formula, space group, method, result
C10H4N2S6, P-1, HSE06, calculated band gap 1.1 eV
PtPdMnSc, "F4̄3m, No. 216", r²SCAN, reflectance (450 nm) 34 %; reflectance (550 nm) 40 %; reflectance (633 nm) 54 %; reflectance (650 nm) 55 %
AuNp₂Sb₄, "P4̄m2, No. 115", r2SCAN+rVV10, states at Fermi level with spin-orbit coupling 0.61 per eV per atom
CuSc₂Se, "Cmcm, No. 63", r²SCAN, wavelength (dip in reflectance) 420 nm; reflectance (dip in reflectance) 28 %
Sr2Zn4Sn3Bi, P-4m2, r²SCAN, volume 25 Å³/atom
NiIrCu, Cmcm, r²SCAN, plasma frequency 4.50 eV; rms Fermi velocity 3.23 ×10⁵ m/s; resistivity times mean free path 8.89 ×10⁻¹⁶ Ω m²; lowest plasma frequency 3.34 eV; highest plasma frequency 5.26 eV; resistivity times mean free path along best axis 6.83 ×10⁻¹⁶ Ω m²
VBiCaO₅, "Pbca, No. 61", r²SCAN, "electrons per atom (filled shells, O 2p) 5.0; band centre from the valence band top (filled shells, O 2p) -1.97 eV"
PtBa₆S, "R3̄, No. 148", r²SCAN, volume 51 Å³/atom
NbZrAs, "Pnma, No. 62", r²SCAN, mean Bader charge (Zr) 1.30 e; mean Bader charge (Nb) 0.35 e; mean Bader charge (As) -1.65 e
Al₉Fe₃Y₂, "Cmcm, No. 63", r²SCAN, largest spin moment within a sphere 2.12 μB; best other order less best altermagnet -13 meV per magnetic atom
Al₃Sc₇, "Immm, No. 71", r²SCAN, net magnetic moment 0.3 μB/atom
PtMgO₃, "R3c, No. 161", r²SCAN, electron density of states mass 4.6 m_e; effective density of conduction states at 300 K 2.5e+20 per cm³; distance to the next conduction band 0.49 eV; hole mass 1.9 m_e; hole density of states mass 7.6 m_e; effective density of valence states at 300 K 5.3e+20 per cm³